Simulation summary

rev-vdW-DF2 predicts that C2H6 on a (2×1)-O overlayer at threefold hollows on W(110), θ_O = 1/2 ML (0.88 intact molecules per nm²) (remark: not checked against measurements) has an adsorption energy, negative when adsorption is favourable of -0.26 eV.

rev-vdW-DF2 predicts that NiCp2 adsorbed on bare Mo(110) (coverage 0.89 per nm², intact) (remark: the same calculation in r2SCAN+rVV10 missed its lab check; partly dissociated, with a bond stretched by over 18%; at best metastable, as a reacted form is lower in r2SCAN+rVV10) has an adsorption energy, negative when adsorption is favourable of -3.91 eV.

RPA@PBEsol//r²SCAN+rVV10 predicts that EtOH adsorbed on hydroxylated monoclinic HfO2(001), with 7.6 bridging OH per nm² (0.95 intact molecules per nm²) (remark: not checked against measurements) has an adsorption energy, negative when adsorption is favourable of -1.04 eV.

r²SCAN+rVV10 gives adsorbed Co(CO)3(NO) on clean TiN(100) (0.86 intact molecules per nm²) (remark: this method missed its lab check; partly dissociated, with a bond stretched by over 18%) an adsorption energy, negative when adsorption is favourable of -2.66 eV.

rev-vdW-DF2//r²SCAN+rVV10 gives SnCl4 adsorption on Si(100)-2×1 with a single Cl on each atom of every dimer (0.85 intact molecules per nm²) (remark: not checked against measurements) an adsorption energy, negative when adsorption is favourable of -0.29 eV.

rev-vdW-DF2//r²SCAN+rVV10 gives CF2 on partially silylated alpha-cristobalite SiO2(101) with 2.4 OSiMe3 and 2.4 OH per nm² (0.61 intact molecules per nm²) (remark: not checked against measurements; one of several forms of this termination; at best metastable, as a reacted form is lower in r2SCAN+rVV10) an adsorption energy, negative when adsorption is favourable of -0.35 eV.

RPBE//rev-vdW-DF2 predicts that CH3NC(CH3)NCH2/δ-Ni2Si(100) (Ni-terminated, axes b < a < c) (remark: the same calculation in rev-vdW-DF2 missed its lab check) has a surface binding energy of the adsorbate, E_b (negative if bound) of -1.47 eV and a ΔE_f (vs. CH4(g), NH3(g), H2(g)) of 5.31 eV.

ωB97M-V//r²SCAN+rVV10 predicts that SF4(ads) on bare α-phase Al2O3(0001) (0.73 intact molecules per nm²) (remark: not checked against measurements; partly dissociated, with a bond stretched by over 18%; at best metastable, as a reacted form is lower in r2SCAN+rVV10) has an adsorption energy, negative when adsorption is favourable of -1.68 eV.

optB88-vdW//rev-vdW-DF2 gives AlI(CH3CH(CH2)CH3)2 adsorbed on the mixed Al–Sc termination of Al3Sc(111) (remark: the same calculation in rev-vdW-DF2 missed its lab check; an adsorbate has partly split; some starts fell apart, so it may be short-lived) a surface binding energy of the adsorbate, E_b (negative if bound) of -2.12 eV and a formation energy w.r.t. Al(s) + CH4(g) + HI(g) + H2(g) of 1.76 eV.

optB88-vdW//rev-vdW-DF2 gives Ru(cymene)(tmm) adsorbed on Ru(0001) precovered with 7.5 O per nm² (1.59 nm² cell, cymene: p-cymene, tmm: trimethylenemethane) (remark: the same calculation in rev-vdW-DF2 missed its lab check on clean surfaces) a surface binding energy of the adsorbate, E_b (negative if bound) of -1.73 eV and a weakening of adsorption relative to the clean surface (positive if weaker) of 0.01 eV.

RPA@PBEsol//r²SCAN+rVV10 predicts that pyridine adsorbed on β-Si3N4(0001) with 6.0 NH2 and 6.0 NH per nm² (coverage 0.67 per nm², intact) (remark: not checked against measurements) has an adsorption energy, negative when adsorption is favourable of -0.31 eV.

optB88-vdW//rev-vdW-DF2 predicts that C2H6 adsorbed on Si/Ti-terminated C54-TiSi2(131) (axes a < b < c) (remark: the same calculation in rev-vdW-DF2 missed its lab check) has a surface binding energy of the adsorbate, E_b (negative if bound) of -0.61 eV and a formation energy ΔE_f with respect to gaseous CH4 and H2 of 0.10 eV.

RPBE//rev-vdW-DF2 predicts that Rh(CH2CHCH2)3 on the (111) surface of rhodium precovered with 10.2 oxygen atoms per nm² (simulation cell of 1.57 nm² in the surface plane) (remark: the same calculation in rev-vdW-DF2 missed its lab check on clean surfaces) has a surface binding energy of the adsorbate, E_b (negative if bound) of 0.53 eV.

RPBE-D3//r²SCAN+rVV10 gives N adatom on clean amorphous InGaZnO4 (adsorbate loading of 0.86 per nm²) (remark: not checked against measurements; one small patch, and a learned potential made the glass; a bond of the surface opens) an adsorption energy, negative when adsorption is favourable of -2.67 eV and an adsorption energy E_ads, with ½ E(N2) as the adsorbate reference of 2.39 eV.

r²SCAN+rVV10//rev-vdW-DF2 predicts that NH3 adsorbed on Ir(211) (remark: the same calculation in rev-vdW-DF2 missed its lab check) has a surface binding energy of the adsorbate, E_b (negative if bound) of -1.63 eV.

HSE06-D3//r²SCAN+rVV10 predicts that CO on defective single-layer MoS2 (unsupported), with 1 in 16 S sites of the top S layer vacant (0.72 intact molecules per nm²) (remark: not checked against measurements; not fully relaxed) has an adsorption energy, negative when adsorption is favourable of -1.19 eV.